Relaxed structures from a DFT study of a P vacancy near the interface of HfO2 on In-terminated InP(001)

They can include metastable forms and reference structures, such as a clean host or a free molecule. Learned potentials proposed many of the starting structures, and made any amorphous part.

A periodic cell (H4Hf80In96O182P79, charge -3), relaxed in HSE06:
441
Lattice="11.8136 11.8136 0 -11.8136 11.8136 0 -0.8021 0.7051 27.9106" pbc="T T T"
H 9.383 10.576 0.009
H -2.343 10.523 0.134
O 1.313 1.651 0.204
In -2.671 5.633 0.227
O 1.338 13.426 0.227
In -2.736 17.352 0.177
In -0.025 8.822 0.291
In 5.436 9.321 0.323
In -6.527 9.362 0.316
In -0.152 20.624 0.257
In -3.091 12.011 0.641
In 8.692 12.026 0.676
In -0.294 14.932 0.768
In -0.269 3.134 0.85
In 2.765 11.927 1.167
In -9.104 11.992 1.17
P -4.752 16.422 1.424
P 7.166 16.325 1.544
P -1.847 19.335 1.628
P 4.019 19.4 1.629
P -1.749 7.534 1.673
P 1.288 16.668 1.689
P 1.277 4.838 1.762
P -4.896 10.596 1.845
In 4.228 7.309 1.867
P 6.971 10.705 1.924
P -7.546 13.782 1.86
P 4.292 13.756 1.887
P 1.024 22.203 1.991
P 1.139 10.313 2.082
P -1.824 13.534 2.179
P 10.011 13.511 2.176
In 5.63 17.896 3.005
In -3.339 9.028 3.132
In 8.36 8.985 3.212
In -3.506 15.136 3.247
In 2.608 15.169 3.246
In -0.34 17.935 3.196
In 2.679 3.422 3.342
In -0.269 6.122 3.288
In 2.63 20.76 3.335
In -0.309 11.949 3.446
In -6.261 12.107 3.353
In 5.569 12.094 3.44
In 8.431 15.032 3.395
In 11.481 11.954 3.513
In 2.734 8.885 3.585
P 6.82 7.457 4.509
P 4.231 4.929 4.606
P -4.788 7.535 4.63
P 1.223 1.728 4.744
P -1.902 10.467 4.747
P 1.199 13.56 4.736
P -1.897 16.531 4.701
P 4.173 16.554 4.696
P -1.83 4.688 4.777
P 9.919 10.428 4.761
P -7.757 10.546 4.757
P -4.82 13.586 4.816
P 1.098 19.364 4.784
P 1.046 7.561 4.932
P 4.075 10.625 4.9
P 7.039 13.547 4.904
In 5.649 9.002 6.138
In -0.406 15.009 6.125
In -6.377 15.144 6.141
In -3.44 18.046 6.095
In -0.334 3.15 6.196
In -3.331 6.133 6.219
In 2.663 6.055 6.213
In -6.238 9.04 6.151
In -3.321 12.04 6.18
In 8.537 11.966 6.249
In 2.638 17.938 6.206
In -0.375 20.859 6.245
In -0.422 9.077 6.288
In -9.211 12.04 6.253
In 2.586 12.094 6.298
In 5.529 15.054 6.257
P 1.105 16.462 7.63
P 1.11 4.64 7.687
P -1.883 7.586 7.736
P 4.084 7.62 7.692
P -4.761 10.51 7.652
P 7.057 10.496 7.702
P 1.082 10.582 7.724
P -1.812 13.483 7.663
P 10.024 13.458 7.701
P -7.733 13.56 7.671
P 4.066 13.584 7.74
P -4.807 16.494 7.674
P 7.02 16.487 7.747
P -1.869 19.375 7.667
P 4.092 19.422 7.698
P 1.11 22.359 7.707
In -6.247 12.034 9.045
In 2.575 3.184 9.145
In -0.356 6.114 9.148
In 2.581 9.068 9.141
In 5.573 12.02 9.071
In 8.523 14.943 9.13
In -3.324 14.979 9.079
In -0.369 17.93 9.116
In 5.53 6.132 9.167
In 8.537 9.033 9.179
In -3.32 9.059 9.199
In -0.379 12.025 9.217
In 11.469 11.991 9.226
In 2.548 15.043 9.16
In 5.528 17.95 9.216
In 2.58 20.878 9.165
P -7.711 10.584 10.548
P -1.82 4.611 10.598
P 4.087 10.585 10.554
P -4.767 13.448 10.564
P 7.044 13.442 10.591
P 1.104 13.563 10.65
P -1.823 16.422 10.572
P 1.082 19.401 10.645
P 1.123 1.728 10.654
P 3.984 4.691 10.664
P -4.77 7.575 10.684
P 1.085 7.606 10.65
P -1.782 10.451 10.705
P 3.971 16.519 10.689
P -4.756 19.374 10.656
P -1.762 22.244 10.709
In -6.316 14.926 11.94
In -6.271 9.117 12.032
In 5.555 9.105 12.001
In -3.319 11.935 12.048
In 8.511 11.917 12.047
In -9.165 12.057 12.017
In 2.634 12.068 12.006
In 5.491 14.926 11.952
In -0.295 3.266 12.126
In -3.273 6.035 12.108
In -0.313 15.093 12.126
In -3.271 17.848 12.091
In 2.477 6.151 12.202
In 2.466 17.976 12.229
In -0.37 8.935 12.293
In -0.361 20.737 12.301
P -1.849 13.507 13.424
P 9.972 13.498 13.422
P -4.854 16.346 13.421
P 6.954 16.348 13.428
P -7.75 7.733 13.543
P 4.071 7.729 13.519
P -10.522 10.547 13.508
P 1.279 10.559 13.502
P -4.8 10.504 13.577
P 7.018 10.49 13.564
P -7.679 13.479 13.575
P 4.122 13.48 13.575
P -1.85 7.345 13.735
P -1.844 19.145 13.733
P 0.925 4.789 13.771
P 0.918 16.6 13.784
In -0.492 11.877 14.693
In -9.005 15.263 14.735
In 2.805 15.262 14.747
In -0.482 23.683 14.691
In -3.539 14.724 14.824
In 8.279 14.717 14.818
In -6.225 17.964 14.762
In 5.587 17.964 14.773
In -3.429 8.898 14.993
In 5.746 12.12 15.03
In -3.423 20.703 14.983
In -8.86 9.416 15.086
In 2.954 9.413 15.06
In -6.072 12.126 15.052
O -1.65 10.192 15.168
O -1.641 21.997 15.163
O 3.973 5.08 15.58
O 3.971 16.894 15.589
In -0.803 6.008 15.767
In -0.799 17.817 15.771
O -2.351 4.305 15.85
O -4.767 7.181 15.874
O -4.622 13.319 15.913
O 7.18 13.323 15.904
O -2.344 16.117 15.86
O -4.763 18.994 15.863
O -7.349 10.647 16.017
O 4.459 10.652 16
H 2.158 8.944 16.506
H 2.154 20.768 16.531
O -0.393 7.937 16.714
O -0.214 11.824 16.747
O -0.39 19.745 16.719
O -0.207 23.631 16.745
O -9.3 14.888 16.785
O 2.515 14.893 16.798
Hf -1.103 9.858 17.043
Hf -1.102 21.668 17.04
O 0.96 5.646 17.122
O -3.207 9.037 17.141
O 0.964 17.456 17.131
O -3.205 20.852 17.132
Hf 3.121 5.106 17.422
Hf 3.123 16.923 17.431
O -6.757 12.963 17.607
O 5.051 12.969 17.617
O -4.808 15.426 17.696
O 6.996 15.434 17.697
Hf -2.885 4.078 17.757
O 2.997 7.107 17.841
O -5.002 11.235 17.786
O 6.806 11.242 17.774
Hf -2.876 15.886 17.766
Hf -4.624 19.224 17.848
O -0.068 2.809 17.941
O -1.549 5.736 17.865
Hf -4.626 7.412 17.858
Hf 4.827 10.863 17.94
O -2.712 13.844 17.901
O 9.096 13.849 17.887
O -1.54 17.545 17.877
O 2.997 18.924 17.852
Hf -6.981 10.858 17.958
O -0.057 14.62 17.956
Hf -4.718 13.327 18.144
Hf 7.087 13.336 18.14
Hf 0.978 7.549 18.215
Hf -8.419 13.833 18.237
Hf 0.975 19.357 18.225
O -5.996 8.812 18.267
O 5.822 8.814 18.254
O 0.598 9.543 18.321
O -2.063 11.11 18.315
O 9.742 11.116 18.297
Hf 3.39 13.835 18.252
O -7.413 15.668 18.326
O 4.396 15.675 18.348
O 0.593 21.349 18.332
Hf -0.907 1.069 18.378
O -6.337 6.322 18.382
O -8.881 11.783 18.424
O 2.928 11.789 18.418
Hf -0.901 12.88 18.388
O -6.33 18.134 18.366
Hf 0.075 4.541 18.779
Hf 0.078 16.354 18.791
O -3.96 5.606 18.9
O -3.953 17.416 18.892
Hf -3.716 10.185 19.044
Hf 8.091 10.189 19.028
O 2.048 4.811 19.189
O 2.049 16.646 19.206
Hf -7.567 7.664 19.427
Hf 4.25 7.664 19.412
O -3.305 7.977 19.387
Hf -5.819 16.371 19.422
Hf 5.991 16.379 19.441
O -3.307 19.79 19.377
O -7.835 9.769 19.534
O 3.979 9.777 19.521
O -1.888 4.16 19.574
O -11.372 11.879 19.603
O 0.44 11.88 19.611
O -1.879 15.966 19.584
Hf -9.947 10.431 19.678
Hf 1.866 10.433 19.679
O -0.216 6.827 19.833
O -5.519 14.387 19.832
O 6.293 14.402 19.836
O -0.219 18.643 19.849
O 2.136 8.18 19.934
O -4.1 12.263 19.886
O 7.707 12.277 19.875
O 2.136 19.988 19.946
Hf -2.291 6.314 19.983
Hf -2.298 18.129 19.988
O -8.71 14.273 20.152
O 3.086 14.278 20.166
O -1.42 1.474 20.494
O 4.146 5.62 20.482
O -1.411 13.289 20.51
O 4.151 17.426 20.516
O -5.013 9.806 20.643
O 6.801 9.817 20.63
O -2.33 10.146 20.619
O -2.33 21.967 20.598
O -6.805 12.089 20.676
O 5.005 12.109 20.688
O 0.311 4.046 20.756
O 0.319 15.86 20.772
Hf 2.316 4.282 21.16
Hf 2.321 16.104 21.171
O 0.551 9.888 21.335
Hf -0.848 11.458 21.27
O 0.552 21.696 21.338
Hf -0.849 23.275 21.256
Hf -1.575 3.28 21.448
O -6.967 7.993 21.378
O 4.856 7.993 21.355
Hf -6.839 10.204 21.446
Hf 4.971 10.21 21.427
Hf -5.057 13.212 21.406
Hf 6.76 13.222 21.406
O -5.311 16.795 21.439
O -8.973 11.073 21.498
O 2.836 11.089 21.491
Hf -1.562 15.092 21.461
O 6.504 16.823 21.472
O -2.5 5.226 21.707
Hf 1.024 7.786 21.733
O -2.501 17.026 21.704
Hf 1.017 19.601 21.739
Hf -8.424 13.059 21.771
Hf 3.394 13.068 21.787
O -3.563 14.544 22.025
O 8.241 14.564 22.036
Hf 8.216 9.905 22.133
Hf -3.602 9.898 22.15
O 1.821 5.954 22.347
O -9.838 14.466 22.292
O 1.991 14.489 22.327
Hf -6.797 17.921 22.306
Hf 5.021 17.935 22.34
O 1.837 17.778 22.369
O -3.611 7.983 22.532
O -6.794 13.891 22.526
O 5.022 13.918 22.538
O -3.57 19.804 22.5
O -5.085 11.405 22.617
O 6.752 11.43 22.596
O -11.369 12.239 22.612
O 0.447 12.249 22.622
O 9.704 11.174 22.846
O -0.427 7.726 22.949
O -2.111 11.167 22.865
O 2.332 8.762 22.951
O -7.881 16.308 23.028
O -0.434 19.53 22.957
O 2.31 20.561 22.988
O 3.942 16.338 23.085
Hf -3.933 16.409 23.149
O -0.603 3.31 23.176
Hf -3.926 4.622 23.164
O -0.594 15.152 23.213
Hf -10.178 10.676 23.279
Hf 1.645 10.673 23.282
O -7.162 10.154 23.434
O 4.666 10.189 23.408
O -9.083 12.542 23.754
O 2.735 12.551 23.76
O -5.277 17.844 23.801
Hf 0.759 2.055 23.902
O -5.283 6.056 23.857
Hf 0.773 13.863 23.922
O 4.031 6.766 24.072
O 4.039 18.604 24.137
O -2.717 5.948 24.329
O -3.781 9.846 24.289
O 8.037 9.854 24.28
O -0.027 10.009 24.336
O -5.221 15.05 24.323
O 6.59 15.1 24.346
O -2.709 17.749 24.295
O -0.037 21.828 24.33
Hf 2.222 5.65 24.418
Hf -7.186 14.811 24.42
Hf 4.642 14.817 24.437
Hf 2.228 17.474 24.429
Hf -3.76 7.748 24.511
Hf -3.752 19.558 24.481
O -2.815 3.464 24.579
Hf -5.566 10.897 24.634
Hf 6.263 10.929 24.608
O -2.818 15.258 24.567
O 6.01 8.413 24.709
O -9.6 15.356 24.655
O 2.207 15.395 24.694
O -0.959 0.882 24.755
O 0.159 5.881 24.815
O -5.813 8.447 24.813
Hf -8.062 8.788 24.821
Hf 3.776 8.769 24.779
Hf -1.913 10.775 24.844
O -0.954 12.691 24.767
O 0.189 17.707 24.82
Hf -1.924 22.61 24.83
Hf -0.089 8.022 24.937
O -6.607 12.698 24.925
O 5.226 12.746 24.932
Hf -0.1 19.853 24.931
O -9.333 10.358 25.128
O 2.508 10.352 25.118
O 1.968 7.581 25.233
O 7.978 12.076 25.223
Hf -1.385 16.489 25.215
Hf -1.405 4.69 25.284
O -3.841 12.037 25.254
O 1.971 19.409 25.292
O -2.01 8.578 25.379
O -2.005 20.394 25.382
Hf -3.945 13.956 25.608
Hf 7.862 13.986 25.628
Hf -6.304 6.534 25.727
Hf -6.29 18.326 25.664
O -0.057 3.209 25.795
Hf -8.416 12.086 25.796
Hf 3.428 12.066 25.806
O -0.053 15.022 25.831
O -10.377 13.016 25.926
O 1.449 13.022 25.925
O -6.853 16.393 25.888
O 4.983 16.417 25.985
O -6.969 10.431 26.142
O 4.902 10.454 26.092
O -4.434 18.666 26.339
O -4.452 6.853 26.416
O -8.079 14.184 26.4
O 3.729 14.198 26.411
O 4.208 7.704 26.526
Hf -0.621 1.212 26.647
O 2.192 5.192 26.603
O -7.64 7.724 26.651
Hf -0.601 13.007 26.657
Hf -9.949 15.053 26.653
Hf 1.859 15.065 26.68
O 2.221 17.036 26.692
O -1.138 11.065 26.805
O -1.171 22.893 26.788
O 9.44 13.904 26.946
O -2.371 13.866 26.957
O 0.217 8.184 27.064
O -1.982 16.864 27.139
O 0.219 20.028 27.086
O -2.008 5.069 27.205
O -5.071 14.017 27.267
O 6.75 14.106 27.307
In 2.05 7.1 27.533
In 2.005 18.973 27.524
O -8.697 11.616 27.773
O 3.193 11.621 27.767
In -6.608 15.329 27.819
In 5.13 15.287 27.846

A periodic cell (H4Hf80In96O182P79, charge -4, net moment 1 μB), relaxed in HSE06:
441
Lattice="11.8136 11.8136 0 -11.8136 11.8136 0 -0.8021 0.7051 27.9106" pbc="T T T"
H -2.397 10.538 0.069
O 1.319 1.657 0.204
In -2.677 5.653 0.243
O 1.336 13.435 0.22
In -2.733 17.358 0.179
In 0.003 8.841 0.3
In 5.268 9.171 0.338
In -6.526 9.369 0.321
In -0.153 20.63 0.265
In -3.111 12.014 0.644
In 8.615 11.984 0.719
In -0.303 14.929 0.763
In -0.291 3.12 0.859
In 2.762 11.918 1.168
In -9.105 12.002 1.174
P -4.749 16.425 1.433
P 7.165 16.325 1.55
P -1.849 19.338 1.633
P 4.021 19.401 1.631
P -1.738 7.544 1.679
P 1.283 16.663 1.689
P 1.266 4.817 1.77
P -4.897 10.591 1.862
P 6.896 10.642 1.915
P 4.296 13.744 1.892
P -7.539 13.779 1.874
In 4.571 6.885 1.995
P 1.026 22.207 1.995
P 1.15 10.305 2.093
P -1.827 13.526 2.178
P 9.984 13.486 2.17
In 5.63 17.892 3.009
In -3.328 9.023 3.14
In 8.331 8.98 3.21
In 2.609 15.158 3.24
In -0.343 17.932 3.196
In -0.257 6.128 3.297
In -3.499 15.13 3.251
In 2.629 20.76 3.337
In 2.681 3.418 3.351
In 2.887 8.75 3.361
In -0.304 11.935 3.43
In -6.259 12.106 3.367
In 8.435 15.028 3.398
In 11.467 11.949 3.515
In 5.579 12.074 3.456
P 6.83 7.429 4.529
P 4.246 4.897 4.631
P -4.786 7.53 4.634
P 1.219 1.718 4.747
P 1.203 13.548 4.732
P -1.89 16.523 4.709
P 4.171 16.548 4.696
P -1.826 4.686 4.777
P 9.91 10.415 4.762
P -7.757 10.541 4.765
P -1.892 10.459 4.752
P 4.056 10.58 4.844
P -4.81 13.578 4.829
P 1.099 19.36 4.786
P 1.111 7.589 4.863
P 7.041 13.547 4.909
In 5.633 9.002 6.116
In -0.395 14.996 6.122
In -3.428 18.036 6.112
In -0.334 3.147 6.196
In -3.326 6.126 6.221
In 2.659 6.065 6.192
In -6.235 9.034 6.154
In -0.379 9.05 6.249
In -3.31 12.026 6.182
In 8.535 11.96 6.247
In -6.377 15.115 6.168
In 2.638 17.931 6.205
In -0.379 20.853 6.245
In -9.216 12.031 6.257
In 2.603 12.055 6.262
In 5.528 15.047 6.258
P 1.109 16.453 7.632
P 1.117 4.639 7.68
P -1.863 7.583 7.719
P 4.088 7.611 7.69
P -4.756 10.501 7.656
P 7.053 10.484 7.695
P 1.091 10.569 7.715
P -7.736 13.534 7.69
P -1.804 13.475 7.667
P 10.025 13.452 7.702
P 4.063 13.565 7.727
P -4.8 16.479 7.686
P 7.02 16.482 7.749
P -1.857 19.368 7.681
P 4.093 19.415 7.701
P 1.107 22.349 7.713
In 2.575 3.181 9.142
In -0.353 6.106 9.142
In 2.586 9.059 9.134
In -6.244 12.015 9.055
In 5.574 12.013 9.063
In 8.523 14.937 9.128
In -3.316 14.966 9.085
In -0.359 17.922 9.123
In 5.532 6.125 9.162
In -3.304 9.047 9.188
In -0.368 12.011 9.209
In 11.468 11.987 9.227
In 2.555 15.027 9.152
In 5.53 17.943 9.217
In -3.278 20.842 9.175
In 2.581 20.87 9.167
P -1.817 4.605 10.596
P 1.089 7.598 10.648
P -7.71 10.57 10.558
P 4.091 10.578 10.553
P -4.764 13.437 10.57
P 7.044 13.435 10.589
P 1.108 13.554 10.648
P -1.817 16.415 10.578
P 1.125 1.723 10.656
P 3.986 4.684 10.665
P -4.762 7.57 10.681
P -1.777 10.443 10.703
P 3.972 16.509 10.687
P -4.754 19.368 10.656
P 1.089 19.394 10.654
P -1.763 22.238 10.709
In -6.315 14.918 11.94
In -6.264 9.106 12.034
In 5.557 9.099 12
In -3.315 11.924 12.048
In 8.511 11.913 12.045
In -9.163 12.053 12.017
In 2.639 12.061 12.004
In 5.493 14.919 11.951
In -0.294 3.261 12.126
In -3.27 6.029 12.105
In -0.306 15.084 12.126
In -3.268 17.843 12.091
In 2.479 6.145 12.201
In 2.472 17.967 12.232
In -0.366 8.926 12.289
In -0.36 20.734 12.301
P -1.847 13.5 13.423
P 9.973 13.493 13.422
P -4.853 16.342 13.421
P 6.956 16.342 13.427
P -7.745 7.724 13.547
P 4.072 7.724 13.521
P -10.52 10.543 13.51
P 1.282 10.553 13.5
P -4.799 10.497 13.581
P 7.018 10.486 13.564
P -7.678 13.473 13.578
P 4.123 13.475 13.577
P -1.848 7.339 13.735
P -1.843 19.142 13.733
P 0.926 4.784 13.772
P 0.921 16.592 13.786
In -0.489 11.87 14.69
In -9.004 15.258 14.737
In -0.48 23.681 14.692
In -3.537 14.718 14.822
In 8.28 14.712 14.818
In 2.808 15.258 14.752
In -6.224 17.959 14.764
In 5.593 17.956 14.777
In -3.426 8.891 14.993
In 5.749 12.116 15.03
In -3.421 20.702 14.983
In -8.858 9.409 15.086
In 2.956 9.409 15.06
In -6.073 12.119 15.057
O -1.649 10.188 15.167
O -1.639 21.995 15.164
O 3.973 5.076 15.581
O 3.974 16.89 15.592
O -2.351 4.299 15.849
In -0.804 6.004 15.768
In -0.797 17.816 15.77
O -4.763 7.175 15.877
O -4.621 13.315 15.911
O 7.181 13.319 15.905
O -2.344 16.112 15.855
O -4.762 18.994 15.861
O -7.352 10.641 16.023
O 4.461 10.65 16
H 2.159 8.949 16.508
H 2.147 20.755 16.525
O -0.392 7.936 16.71
O -0.215 11.822 16.744
O -0.389 19.746 16.72
O -0.207 23.631 16.746
O -9.302 14.885 16.787
O 2.517 14.893 16.802
Hf -1.104 9.856 17.043
Hf -1.102 21.668 17.042
O 0.96 5.644 17.122
O -3.206 9.034 17.141
O 0.968 17.459 17.13
O -3.204 20.851 17.131
Hf 3.118 5.105 17.423
Hf 3.128 16.925 17.436
O -6.758 12.962 17.604
O 5.052 12.97 17.618
O -4.808 15.426 17.692
O 6.997 15.434 17.697
Hf -2.885 4.076 17.757
O 2.996 7.106 17.835
O -5.002 11.235 17.783
O 6.806 11.242 17.777
Hf -2.876 15.886 17.761
Hf -4.623 19.227 17.847
O -0.07 2.809 17.944
O -1.551 5.733 17.859
Hf -4.625 7.409 17.861
Hf 4.826 10.865 17.941
O -2.713 13.844 17.897
O 9.096 13.848 17.889
O -1.538 17.543 17.868
O 3 18.926 17.855
Hf -6.981 10.858 17.964
O -0.06 14.622 17.951
Hf -4.719 13.328 18.143
Hf 7.087 13.336 18.144
Hf 0.977 7.548 18.213
Hf -8.419 13.832 18.24
Hf 0.977 19.358 18.225
O -5.992 8.811 18.271
O 5.823 8.816 18.256
O 0.594 9.542 18.319
O -2.066 11.11 18.312
O 9.743 11.116 18.298
Hf 3.391 13.835 18.255
O -7.413 15.668 18.324
O 0.595 21.35 18.332
Hf -0.906 1.069 18.382
O -6.337 6.321 18.382
O -8.881 11.783 18.426
O 2.926 11.791 18.414
Hf -0.903 12.881 18.385
O 4.399 15.675 18.35
O -6.329 18.135 18.358
Hf 0.075 4.543 18.784
Hf 0.079 16.355 18.788
O -3.96 5.605 18.903
O -3.951 17.419 18.886
Hf -3.719 10.184 19.044
Hf 8.091 10.191 19.034
O 2.049 4.813 19.193
O 2.05 16.648 19.206
Hf -7.566 7.662 19.433
Hf 4.249 7.662 19.409
O -3.306 7.975 19.388
Hf -5.819 16.375 19.42
Hf 5.993 16.379 19.447
O -3.306 19.792 19.377
O -7.836 9.767 19.535
O 3.974 9.776 19.515
O -1.889 4.163 19.575
O -11.37 11.879 19.605
O 0.437 11.882 19.605
O -1.879 15.969 19.58
Hf -9.947 10.43 19.682
Hf 1.862 10.435 19.678
O -0.219 6.821 19.826
O -5.521 14.389 19.827
O 6.296 14.404 19.838
O -0.221 18.64 19.843
O 2.133 8.179 19.927
O -4.102 12.264 19.883
O 7.708 12.278 19.876
O 2.135 19.986 19.949
Hf -2.292 6.312 19.988
Hf -2.297 18.13 19.986
O -8.709 14.274 20.152
O 3.089 14.282 20.167
O -1.42 1.473 20.494
O 4.149 5.627 20.472
O -1.414 13.292 20.503
O 4.153 17.43 20.516
O -5.016 9.806 20.641
O 6.801 9.821 20.634
O -2.336 10.146 20.617
O -2.331 21.973 20.602
O -6.808 12.088 20.665
O 5.006 12.11 20.687
O 0.311 4.047 20.758
O 0.319 15.861 20.768
Hf 2.317 4.288 21.17
Hf 2.321 16.106 21.173
O 4.857 7.995 21.347
O 0.545 9.892 21.326
Hf -0.853 11.46 21.267
O 0.553 21.697 21.339
Hf -0.846 23.277 21.262
O -6.969 7.995 21.383
Hf -6.84 10.208 21.45
Hf 4.967 10.208 21.421
Hf -5.06 13.216 21.403
Hf 6.76 13.222 21.413
O -5.308 16.799 21.429
Hf -1.576 3.279 21.45
O -8.972 11.072 21.501
O 2.831 11.098 21.481
Hf -1.563 15.094 21.458
O 6.504 16.824 21.475
O -2.5 5.228 21.711
Hf 1.031 7.785 21.737
O -2.499 17.029 21.699
Hf 1.022 19.604 21.746
Hf -8.424 13.06 21.77
Hf 3.396 13.071 21.791
O -3.564 14.546 22.018
O 8.241 14.565 22.038
Hf 8.216 9.914 22.141
Hf -3.609 9.901 22.151
O -9.835 14.466 22.293
O 1.989 14.492 22.323
Hf -6.799 17.922 22.304
Hf 5.02 17.934 22.348
O 1.825 5.955 22.35
O 1.837 17.779 22.371
O -3.618 7.987 22.536
O -6.79 13.883 22.524
O 5.027 13.919 22.54
O -3.566 19.813 22.502
O -5.095 11.407 22.609
O 6.759 11.442 22.602
O -11.366 12.24 22.615
O 0.438 12.255 22.615
O -0.422 7.731 22.947
O 2.343 8.779 22.924
O -2.12 11.173 22.859
O 9.709 11.176 22.852
O -7.865 16.298 23.005
O -0.432 19.537 22.961
O 2.311 20.563 22.993
O 3.946 16.336 23.084
Hf -3.934 16.414 23.147
O -0.602 3.297 23.167
Hf -3.925 4.621 23.175
O -0.595 15.155 23.206
Hf -10.176 10.68 23.286
Hf 1.635 10.678 23.273
O -7.162 10.157 23.438
O 4.672 10.191 23.395
O -9.083 12.544 23.755
O 2.73 12.553 23.752
O -5.277 17.845 23.792
Hf 0.763 2.061 23.907
O -5.287 6.051 23.863
Hf 0.771 13.865 23.922
O 4.029 6.767 24.065
O 4.035 18.602 24.143
O -2.724 5.952 24.338
O -3.797 9.856 24.288
O 8.037 9.861 24.285
O -0.038 10.015 24.328
O -5.222 15.057 24.319
O -2.71 17.753 24.289
O -0.034 21.834 24.337
Hf -7.19 14.823 24.418
Hf 4.649 14.814 24.446
O 6.597 15.096 24.359
Hf 2.226 17.475 24.437
Hf 2.207 5.678 24.452
Hf -3.768 7.755 24.516
Hf -3.751 19.564 24.483
O -2.811 3.469 24.582
Hf -5.573 10.915 24.635
Hf 6.253 10.932 24.616
O -2.818 15.265 24.559
O 2.22 3.552 24.652
O 6.019 8.412 24.698
O 2.207 15.398 24.69
O -0.958 0.886 24.76
O 0.142 5.891 24.822
O -5.822 8.44 24.814
Hf -8.059 8.788 24.829
Hf 3.77 8.78 24.774
Hf -1.919 10.78 24.842
O -0.958 12.696 24.762
O 0.188 17.714 24.82
Hf -1.927 22.619 24.839
Hf -0.094 8.027 24.948
O -6.617 12.71 24.928
O 5.227 12.746 24.934
Hf -0.099 19.861 24.937
O -9.329 10.363 25.134
O 2.49 10.356 25.103
O 1.956 7.608 25.2
O -3.849 12.056 25.238
O 7.983 12.081 25.234
Hf -1.385 16.494 25.212
Hf -1.416 4.701 25.309
O 1.97 19.414 25.3
O -2.024 8.59 25.367
O -2.004 20.4 25.386
Hf -3.944 13.97 25.611
Hf -6.306 6.531 25.735
Hf 7.877 13.988 25.651
Hf -6.29 18.333 25.656
O -0.053 3.221 25.789
Hf -8.422 12.097 25.803
Hf 3.427 12.055 25.808
O -0.052 15.027 25.821
O -10.377 13.025 25.925
O 1.44 13.029 25.913
O -6.856 16.398 25.883
O 4.985 16.413 25.992
O -6.964 10.438 26.147
O 4.867 10.438 26.059
O -4.433 18.663 26.338
O -4.456 6.858 26.423
O -8.084 14.196 26.41
O 3.727 14.196 26.406
O 4.209 7.707 26.507
O 2.18 5.217 26.598
Hf -0.617 1.221 26.651
O -7.639 7.725 26.657
Hf -0.603 13.01 26.653
Hf -9.951 15.079 26.652
Hf 1.857 15.061 26.677
O 2.219 17.037 26.688
O -1.154 11.073 26.801
O -1.172 22.901 26.795
O 9.462 13.941 26.947
O -2.367 13.884 26.952
O 0.191 8.181 27.056
O -1.978 16.871 27.133
O 0.216 20.033 27.091
O -2.02 5.081 27.221
O -5.077 14.029 27.268
O 6.747 14.098 27.319
In 1.998 18.97 27.532
In 2.052 7.146 27.636
O -8.699 11.621 27.777
O 3.172 11.622 27.753
In -6.617 15.337 27.82
H 8.582 11.313 27.904
In 5.124 15.279 27.856
